DFT results

According to HSE06 on r²SCAN geometries, a Ga atom (bonded to 4 O; 3.66 Å from the defect) at interstitial H (charge +1; as a hydroxyl; nearest metals Ga at 2.3 Å, In at 2.4 Å, Ga at 2.5 Å, In at 2.7 Å and Ga at 2.8 Å) in amorphous In-Ga-O with In:Ga = 1:5 (remark: such values missed their lab check; a learned potential made the glass) has a quadrupole coupling C_Q of ⁷¹Ga of 27.0 MHz.
At the rev-vdW-DF2 level, the reaction CH3CCH2* → CH3CCH* + H* on Al-terminated NiAl(100) (remark: not checked against measurements) shows a reaction energy (each species adsorbed separately) of -0.35 eV.
According to HSE06 ΔSCF on r²SCAN geometries, a cadmium-on-gallium substitution adjacent to a fluorine-on-nitrogen substitution in GaN (gallium nitride) (charge -1, atom: F with 2 Ga at 1.88 to 2.03 Å and 1 Cd at 2.24 Å, part of the defect) (remark: such values missed their lab check, which had only other elements) has a core-level F 1s binding-energy shift (relative to F on N's site at charge +2) of -2.64 eV.
According to DD-r²SCAN, In on Si's site next to interstitial Cr in diamond cubic Si [Fd-3m] (net spin 4 μB at charge +1 and 5 μB at charge 0) has a transition level above valence band (+1/0) of 0.33 eV and a transition level below conduction band (+1/0) of 0.82 eV.
At the r²SCAN+rVV10//rev-vdW-DF2 level, SiH2I2 adsorbed on Si-terminated C54-TiSi2(111) precovered with 3.7 N(CH3)2 per nm² (1.36 nm² cell) (remark: the same calculation in rev-vdW-DF2 missed its lab check on clean surfaces; it may split as it lands) shows an adsorption energy (negative if bound) of -0.45 eV.
At the LC-ωPBE-D3(BJ)/SMD//B3LYP-D4 level, the aqueous-phase reaction of OH⁻ and N(CH3)4⁺ with the silicon cluster model SiF3-SiH3 that breaks the Si–Si bond (extra explicit H2O: 3, etchant: 1 mol/L, preassociated, mechanism: associative) (remark: this method missed its lab check) shows a Gibbs energy barrier at 25 °C (largest rise from the reactants or any minimum reached first) of 94.0 kJ/mol and a log10 of the Eyring rate per bond in s⁻¹ (25 °C, 1 mol/L of preassociated etchant) of -3.7.
At the PBEsol on r²SCAN geometries level, Ti migration by the vacancy mechanism in Pd2Si [P-62m] (on Pd's site, paired with a vacancy of Pd) shows a magnetic moment of Ti (at the transition state) of 0 μB.
According to rev-vdW-DF2, the reaction CH3CH2I* → CH2CH2I* + H* on Ru(0001) precovered with 1.3 dmpd per nm² (1.59 nm² cell, dmpd: 2,4-dimethylpentadienyl) (remark: this method missed its lab check on clean surfaces' barriers; the saddle is mainly another motion than the bond's breaking; a reactant or product has no intact minimum; the clean surface's cell may differ in width; the clean surface's value is doubtful; further bonds break past the saddle) has an energy of the transition state less that on the clean surface, both relative to the gas of 0.21 eV.
According to PBEsol, a Ge monomer on W(211) (remark: the same calculation in r2SCAN+rVV10 missed its lab check on barriers) has a hopping diffusion barrier in the easiest direction of 0.467 eV and a hopping diffusion barrier in the second easiest direction of 1.594 eV.
At the HSE06 ΔSCF on r²SCAN+rVV10 geometries level, a surface Hf atom (bonded to 6 O, and to C of the adsorbate; 1.6 Å below the adsorbate-free surface's top heavy atom) beside the adsorbed product of the step O-H* + AlMe3 → O-AlMe2* + CH4 on hydroxylated (-111) surface of monoclinic HfO2 with 2.3 terminal and 2.3 bridging OH groups per nm² (surface concentration Γ = 0.76 nm⁻²) (remark: its lab check passed, but had no case like this; the product may have lower forms; less sure for a transition metal in a compound) shows a core-level Hf 4f7/2 binding-energy shift (relative to the substrate's own line) of 0.26 eV.
According to r²SCAN+rVV10, the band of the bend of CH bonded to two C and Co (the 5th highest in wavenumber of 6 such; 2 modes per cell) at the reacting site after the step CoCp(CO)2 → Co(C5H5)(CO)* + CO* on bare Mo(110) (1.1 nm² cell) (remark: not checked against measurements; the product may have lower forms) has an infrared intensity (per cell, field normal to the surface) of 1.2 km/mol.
According to LAK on r²SCAN geometries, an O atom (bonded to 2 In and 1 Ga; 3.04 Å from the defect) at an O vacancy (charge 0; the missing O was bonded to 3 In and 1 Ga; nearest metals In at 1.7 Å, In at 2.0 Å, In at 2.4 Å, Ga at 2.4 Å and Ga at 3.4 Å) in amorphous In-Ga-O with In:Ga = 1:1 (remark: such values missed their lab check; a learned potential made the glass) has a quadrupole coupling C_Q of ¹⁷O of 4.36 MHz.
According to PBEsol, wurtzite Al0.75Sc0.25N with 4.17% of the anions replaced by As (fully relaxed, one Al36Sc12N46As2 SQS, uniform switching through the layered hexagonal (P6_3/mmc) structure) (remark: not checked against measurements) has a switching barrier of 166.6 meV per formula unit, an energy of the reversed state relative to the start, with the dopants left in place of 37.4 meV per formula unit and a spontaneous polarization (half the charge switched along c) of 110.5 μC/cm².
At the PBEsol on r²SCAN+rVV10 geometries level, a ferroelectric Pca2_1 Hf0.5Zr0.5O2(111) film sandwiched between Ru(0001) electrodes under short-circuit conditions (6 cation planes thick, ordered alloy, hcp Ru strained to fit the film, abrupt single-domain model, polarization counted from cubic fluorite, with Ta in place of the metal of the electrode's first plane at its top interface) (remark: not checked against measurements; an electrode reconstructed) shows a difference between the polarities in the two interfaces' mean electron barrier (polarized up minus down) of -0.14 eV and an energy difference between the polarities (polarized up minus down) of 0.13 J/m².
According to rev-vdW-DF2//r²SCAN+rVV10, ZnEt2 adsorbed on β-Si3N4(0001) with 6.0 Si-H and 6.0 NH per nm² (adsorbed as the whole molecule, 0.67 per square nanometre) (remark: not checked against measurements) has an adsorption energy (negative if bound) of -0.52 eV.
At the HISS level, Y on Ge's site in rutile GeO2 [P42/mnm] (net spin 1 μB at charge 0 and 0 μB at charge -1) (remark: this method missed its lab check) shows a transition level above valence band (0/-1) of 0.92 eV and a transition level below conduction band (0/-1) of 4.12 eV.